Within r²SCAN on HSE06 geometries, the vacancy–Si complex (VB–SiB) in cubic BN (charge +1, spin 3/2, about Cs symmetry, nucleus: B with 4 N at 1.52 to 1.57 Å, 4.13 Å from the atom with the most spin, mean of 2 alike) (remark: in a test radical the isotropic part was over 25% off the all-electron value) is found to have an isotropic ¹¹B hyperfine coupling constant of -7.69 MHz and a ¹¹B anisotropic hyperfine constant b (A∥ = a + 2b) of 1.05 MHz.